Within r2SCAN, Ba3Sr2Ge3 (space group Fmm2, orthorhombic) is found to have a formation energy of -0.65 eV atom⁻¹.
SrSnH6 (space group R-3m) was studied in r2SCAN, where its formation energy equals -0.05 eV atom⁻¹.
Ti2NbCu (space group Fm-3m) was studied in r2SCAN, where its formation energy equals 0.04 eV atom⁻¹.
Within rev-vdW-DF2, CaSn2As2 (space group R-3m, rhombohedral) is found to have a formation energy of -0.58 eV atom⁻¹.